We ran TASK on r2SCAN geometries on In-doped 4H-SiC (P6₃mc, 1.3×10²¹ cm⁻³, 2.78% of C sites substituted) (periodic array of neutral dopants, site beside 4 Si (hexagonal), at the undoped r2SCAN lattice, site symmetry 3m, no spin-orbit coupling) (remark: not checked against measurements; another form is close in energy, and other methods may prefer it) and found that its computed mean energy of the third-lowest minority-spin impurity band in the gap (above the valence band edge) is 2.21 eV, its computed bottom of the third-lowest minority-spin impurity band in the gap (above the valence band edge) is 1.82 eV, its computed top of the third-lowest minority-spin impurity band in the gap (above the valence band edge) is 2.51 eV, its filling of the third-lowest minority-spin impurity band in the gap is 33 %, its share on In of the third-lowest minority-spin impurity band in the gap is 31 % and its share on In's neighbors of the third-lowest minority-spin impurity band in the gap is 25 %.
When 4H-SiC (P63mc) with Ga on 6.25% of the C sites (3.0×10²¹ cm⁻³) (periodic array of neutral dopants, site beside 4 Si (hexagonal), at the undoped r2SCAN lattice, site symmetry 3m, no spin-orbit coupling) is calculated with r²SCAN (remark: not checked against measurements; another form is close in energy, and other methods may prefer it; the valence band edge is ill-defined), the computed mean energy of the third-lowest minority-spin impurity band in the gap (above the valence band edge) is 1.73 eV, the computed bottom of the third-lowest minority-spin impurity band in the gap (above the valence band edge) is 0.72 eV, the computed top of the third-lowest minority-spin impurity band in the gap (above the valence band edge) is 2.53 eV, the filling of the third-lowest minority-spin impurity band in the gap is 44 %, the share on Ga of the third-lowest minority-spin impurity band in the gap is 36 % and the share on Ga's neighbors of the third-lowest minority-spin impurity band in the gap is 31 %.